Computed values

a-HfO2 (6.7 OH/nm²), reaction HfCl4 → HfCl4* (between the inhibitors) at a full inhibitor layer of pinacolborane (bound by HBpin + H* → BC6H12O2* + H2; 3.3 per nm²), less one molecule per cell,, simulation cell cross-section 1.19 nm² by rev-vdW-DF2//r2SCAN+rVV10 (remark: not checked against measurements; one patch of a glass that a learned potential made; the top may be a constrained point on the way into the layer) → transition-state energy relative to the separated reactants -0.25 eV, barrier height measured from the adsorbed state 0.27 eV
clean W(110) surface, reaction [C3H4F3S]* + MoCl5 → Cl* + [C3H4F3S]MoCl4* at a full inhibitor layer of CF3C2H4SH (bound by CF3C2H4SH → C3H4SF3* + ½ H2; 6.1 per nm²), less one molecule per cell,, simulation cell cross-section 1.48 nm² by optB88-vdW//r2SCAN+rVV10 (remark: not checked against measurements; the reference layer relaxed to a lower form; the top may be a constrained point on the way into the layer) → transition-state energy relative to the separated reactants 0.59 eV
bare (100) face of TiN, reaction Mo(CO)6 → Mo(CO)5* + CO* at a full inhibitor layer of 1,3-dimethylimidazol-2-ylidene (bound by IMe → C5H7N2* + ½ H2; 3.4 per nm²), 1.78 nm² supercell, gas pressure 10 Pa by transition-state theory on optB88-vdW//r2SCAN+rVV10 (remark: not checked against measurements; a product has no bond to the surface, and might desorb; an unconfirmed saddle; its electronic state is in doubt; with estimated vibrations) → common logarithm of the rate coefficient for the reverse process (per second) at 250 °C 9.1
a-SiO2 (4.1 OH/nm²), reaction [C4H9O3P]H* + Hf(MeCp)2Me(OMe) → [C4H9O3P]Hf(MeCp)2(OMe)* + CH4 (Hf(MeCp)2Me(OMe) = methoxo(methyl)bis(methylcyclopentadienyl)hafnium) at a full inhibitor layer of butylphosphonic acid (bound by BuPO3H2 + OH* → PC4H10O3* + H2O; 3.4 per nm²), 1.45 nm² supercell, gas pressure 10 Pa by transition-state theory on ωB97M-V//r2SCAN+rVV10 (remark: not checked against measurements; from a constrained structure, not a true saddle; one patch of a glass that a learned potential made; the slab has a lower form; the top may be a constrained point on the way into the layer; with estimated vibrations) → log10(k/s⁻¹) from the adsorbed state at 250 °C -0.5, log10 of the reaction probability at 250 °C -10.3